* amorphous InGaZnO4 (cooled at 270 K/ps), O atom (neighbours Ga at 1.88 Å (which has 4 O), Zn at 2.02 Å (4 O), Zn at 2.07 Å (4 O), In at 2.35 Å (5 O); 2.53 Å from the defect) at interstitial H (charge -1; as H on metal; nearest metals Zn at 1.6 Å, In at 1.8 Å, Ga at 2.5 Å, Zn at 3.0 Å and In at 3.2 Å): HSE06 on r2SCAN geometries (remark: such values missed their lab check; a learned potential made the glass; usually not the lowest form at this charge) electric quadrupole coupling constant C_Q of the O-17 nucleus -2.65 MHz, electric-field-gradient (EFG) asymmetry η 0.49
* D019 MoRh3 (space group P6_3/mmc), (0001)-oriented single crystal, current in the (0001) plane at 90° to [11-20], completely diffuse boundary scattering at the surfaces: r2SCAN + a Boltzmann size-effect model (remark: not checked against measurements; its bulk resistivity comes from a calculation that missed its lab check) ρ_film (5 nm, 295 K) 27.7 uOhm cm, ρ_film (10 nm, 295 K) 23.9 uOhm cm, ρ_film (20 nm, 295 K) 21.8 uOhm cm
* an adlayer of atomic O on Si-terminated hexagonal MoSi2(10-11), 1.07 nm² cell: rev-vdW-DF2 (remark: not checked against measurements; the surface itself rearranges; at best metastable in rev-vdW-DF2) ΔE_f per adsorbate at 20.6 nm^-2 vs. O2(g), mean -3.55 eV
* methylated amorphous SiO2 (a model of SiOCH), with 2.8 Si-CH3 and 1.4 OH per nm², tris(acetylacetonato)ruthenium adsorbed on a full inhibitor layer of acetic acid (bound by AcOH + OH* → C2H3O2* + H2O; 0.7 per nm²), 1.45 nm² cell: transition-state theory on rev-vdW-DF2//r2SCAN+rVV10 (remark: not checked against measurements; crowded by its periodic images; one patch of a glass that a learned potential made; the slab may have a lower form; with estimated vibrations) molecular desorption activation energy from the local Arrhenius slope at 250 °C 0.86 eV, log10(k_des/s⁻¹) for molecular desorption at 150 °C 9.0, log10(k_des/s⁻¹) for molecular desorption at 250 °C 11.0, log10(k_des/s⁻¹) for molecular desorption at 350 °C 12.3
* free-standing monolayer 1H-MoS2 with one Nb_Mo substitutional defect and one adsorbed Hf atom: r2SCAN+rVV10 (remark: this method missed its lab check) transition-state energy relative to the isolated atom, for passage through the sheet -1.68 eV, E_TS for penetration vs. bulk Hf 5.01 eV, energy change from an adatom on the pristine sheet to the transition state for crossing the sheet 1.12 eV
* rutile TiO2 (space group P42/mnm), vacancy of O, charge +1, spin 1/2, about Cs symmetry, nucleus: O with 3 Ti at 1.87 to 1.99 Å, 1.99 Å from the atom with the most spin: r2SCAN on HSE06 geometries (remark: the defect's images may have set the spin's place; its structure isn't quite that of the measured centre; the sign means little, as η is near 1) quadrupolar coupling constant χ of oxygen-17 1.01 MHz
* rearranged amorphous Si3N4 with NH2 and NH groups, one impact of a neutral 15 eV Ar atom, target at 0 K, bombarded at normal incidence, line of incidence 1.12 Å from N (4.2 Å below the surface) and 0.41 Å from Si (5.2 Å below), depth zero at the highest host atom, negative on the vacuum side: r2SCAN molecular dynamics (remark: the total energy wasn't well conserved; one trajectory, not a mean; a learned potential made the glass) E_kin,slab(t = 1.3 fs) 0.00 eV, E_kin,slab(t = 8.8 fs) 0.00 eV, E_kin,slab(t = 16.3 fs) 0.01 eV, E_kin,slab(t = 23.8 fs) 0.05 eV, E_kin,slab(t = 31.3 fs) 0.08 eV, E_kin,slab(t = 38.8 fs) 0.14 eV
* cyclo[C(CH)CCCCHCH](ads) on Ru(10-15): rev-vdW-DF2 shortest C–Ru bond length between adsorbate and surface 2.05 Å, longest C–C bond in the adsorbed species 1.47 Å